Calculated properties

Compound & Symmetry & Functional & Remark & In$_3$Al$_2$P$_3$Sb$_2$–Ga$_3$Al$_2$P$_3$Sb$_2$ mixing energy (R3m endmembers as reference) [meV atom⁻¹] \\
\hline
monoclinic Al4 Ga5 In1 P6 Sb4 & Cm & SG4 & - & -1.852 \\
In5GaAl4P6Sb4 & Cm & HSE06 hybrid DFT & doubtful: it includes the strain energy of another functional's geometry & 12.92 \\